Calculated properties

Compound	Symmetry	System	Theory	Remark	Result
gaseous Mg(NHMe)2	-	name: bis(methylamido)magnesium	binary-encounter-Bethe (BEB) theory on Hartree-Fock orbitals with an ωB97M-V threshold	this method missed its lab check	maximum of the total ionization cross section σ_ion(E) for electron collisions 14.1 Å²
amorphous In-Ga-Zn oxide (In:Ga:Zn = 10:1:1)	-	O atom (bonded to 4 In; 3.51 Å from the defect) at interstitial H (charge -1; as a hydroxyl; nearest metals In at 2.5 Å, In at 2.6 Å, In at 2.7 Å, In at 2.7 Å and In at 3.0 Å)	r2SCAN	not checked against measurements; a learned potential made the glass; it may ionize in a larger cell; metals trap two of the electrons, and in HSE06 such forms are almost never as stable as charge +1; includes a lasting rearrangement of the glass; without the cell's charged background, about 0.2 eV higher per unit of positive charge; with the core hole its sign may differ	initial-state O 1s core-level shift (CLS) from the mean O binding energy in the defect-free film -0.14 eV; initial-state contribution to the O 1s binding energy shift, referenced to the same atom with no defect present -0.25 eV
surface reaction SiH2I2* → SiH2I* + I* over PtSi(011), Si-terminated, axes b < a < c, with a preadsorbed Si density of 15.8 per nm²	-	1.58 nm² cell	rev-vdW-DF2	not checked against measurements; the surface itself rearranges; the layer rearranges into a lower form than its reference; the search may have missed a lower arrangement of the layer	ΔE_rxn (species adsorbed separately) -1.37 eV
bare AlN(10-10) slab	-	etch step *NH2 + *NH → *N + NH3(g) (NH3 forming from NH2 and a neighbouring NH; once the site has reacted with 3 HBr), 0.93 nm² cell	transition-state theory on r2SCAN+rVV10	not checked against measurements; the initial surface may have a lower form; the products lie above the transition state	barrier-crossing rate constant at 25 °C, expressed as log10(k/s⁻¹) -37.4; barrier-crossing rate constant at 250 °C, expressed as log10(k/s⁻¹) -15.5; barrier-crossing rate constant at 600 °C, expressed as log10(k/s⁻¹) -3.8
HfO2 (hafnium(IV) oxide)	Pca2_1, #29	Va_O-Zr_Hf associate, charge -1, spin 1/2, on the O site with 4 Hf at a mean 2.18 Å, about C1 symmetry, nucleus: Hf with 6 O at 2.05 to 2.22 Å, 3.22 Å from the atom with the most spin	r2SCAN on HSE06 geometries	the electron may be partly the host's own	net unpaired spin inside the atomic Voronoi polyhedron 0.084 electrons
a-Ga-Zn-O (cation ratio Ga:Zn = 1:2)	-	O atom (bonded to 1 Ga and 2 Zn at 1.83 to 1.90 Å), defect-free, quenched sample 6	LAK on r2SCAN geometries	such values missed their lab check; a learned potential made the glass	¹⁷O quadrupolar coupling constant C_Q 4.03 MHz
4H-carborundum	-	S_C-Be_Si associate, 4H polytype, charge 0, on the C site with 4 Si at 1.89 Å and the Si site with 4 C at 1.89 to 1.90 Å	r2SCAN	such values missed their lab check	C 1s ΔBE (initial state, defective minus perfect crystal, 3-atom average at 2.3 Å from the defect center) -0.87 eV
SiH2I* on Co/Si-terminated CoSi(100) precovered with 8.5 Cl*/nm²	-	1.17 nm² cell	rev-vdW-DF2	the surface itself rearranges; the layer rearranges into a higher form than its reference, and a lower one may exist	q_ads (Bader) 0.15 e; ΔΦ_ads -0.03 eV; highest harmonic wavenumber of the adsorbate 2190 cm^-1
In-Ga-Zn oxide (amorphous, 4:1:1 metal atomic ratio)	-	In atom (with a share of the trapped electrons; neighbours O at 2.13, 2.23, 2.25 and 2.53 Å; nearest metal In at 2.96 Å; 1.79 Å from the defect) at an O vacancy (charge 0; the missing O was bonded to 4 In; nearest metals In at 1.8 Å, In at 2.1 Å, In at 2.2 Å, In at 2.8 Å and In at 3.5 Å)	LAK ΔSCF on r2SCAN geometries	not checked against measurements; a learned potential made the glass; includes a lasting rearrangement of the glass	indium 3d core-level binding energy minus its mean value in the film without defects -0.24 eV
SnF4(001) surface	-	reaction Sn* + 4 F* + 2 CH3COOH(g) → Sn vacancy + SnF2(CH3COO)2(g) + 2 HF(g) at a top Sn atom (originally bonded to 6 F), 1.65 nm² cell	RPBE//r2SCAN+rVV10	r2SCAN+rVV10 missed its lab check on which materials etch	energy of the overall reaction per atom removed 1.21 eV
reaction SiHCl3* → SiHCl2* + Cl* on Si-terminated ZrSi2(021) (axes c < a < b)	-	-	r2SCAN+rVV10//rev-vdW-DF2	not checked against measurements	ΔE_rxn (species adsorbed separately) -1.70 eV
a 2-atom Fe cluster on bare CoSi2(111), ending in a Si-Co-Si trilayer	-	lowest form found, unreacted with the surface	RPBE	the same calculation in r2SCAN+rVV10 missed its lab check	energy released per atom when isolated adatoms aggregate into the cluster (positive if exothermic) -0.77 eV; ΔE for detaching one adatom to infinite separation on the surface -1.53 eV; ΔE per atom relative to bulk metal 0.21 eV; E_b = (E_slab + n E_atom − E_cluster/slab)/n 4.06 eV